Simulation summary

| Crystal | Symmetry | System | Method | Remark | Result |
|---|---|---|---|---|---|
| BaBr2O2PbZn | Cm | - | r2SCAN+rVV10 | - | electron effective mass m* 0.88 m_e |
| BeMg3S2Te2 | Cm | - | r2SCAN | - | direction-averaged optical dielectric constant 4.880; n_avg (long-wavelength limit, mean over directions) 2.209 |
| ClF3PdRb2 | Amm2 | +4.5% shear deformation between [001] and [010] | PBEsol | - | strain-induced change in total energy 1.811 meV per atom; tangential stress 0.582 GPa |
| Li5PSe | P4/mmm | with the lattice vectors of Li5PS | r2SCAN | - | static εr 13.2 |
| O8SiSn6 | F-43m | - | rVV10 | doubtful | hole effective mass (harmonic mean over directions) 1.567 m_e |
| CdMgSSe2Zn | Cc | - | PBEsol | - | hole effective mass (harmonic mean over directions) 0.399 m_e; G_Hill 19.13 GPa; Hill-averaged Young's modulus 51.65 GPa; maximum phonon frequency at Γ (simulation cell) 339.1 cm-1; mixing energy relative to MgCd2SSe2 and MgZn2SSe2 in the Cmc21 structure 0.532 meV per atom; Poisson's ratio (Voigt–Reuss–Hill average) 0.350 |
| MoSSe3Ta | P3m1 | - | r2SCAN+D3(BJ) | - | theoretical density 7.324 g/cc; mean nearest-neighbour distance 2.516 Å; unit cell dimension a 3.345 Å; lattice constant c 12.78 Å; average of the 6 shortest interatomic distances from the Mo site 2.533 Å |
| Ge2NiPtZr2 | R3m | - | r2SCAN | - | atomic volume 18.2 Å^3/atom |
| In2Ga2N3As | Cm | - | HSE06 | - | atomic volume 16.0 Å^3/atom |
| Al4NbRu5 | P4/mmm | - | BLYP | - | calculated bandgap 0.00 eV |
| InO6RuSr2 | Fm-3m | - | HSE06 | not the ground state | hole effective mass (harmonic mean over directions) 1.800 m_e; maximum local spin moment 1.841 μB |
| YAsV2O8 | I-4m2 | - | r2SCAN+D3(BJ)-ATM | - | electron effective mass m* 1.54 m_e |